First-principles data

Formula & Space group & Case & Method & Remark & Highest zone-center phonon [cm-1] \\
\hline
Sc$_2$MnNi$_2$Sn & P$\bar{3}$m1 & in the Sc$_2$MnRu$_2$Sn lattice & DFT (PBEsol) & without LO-TO splitting & 250 \\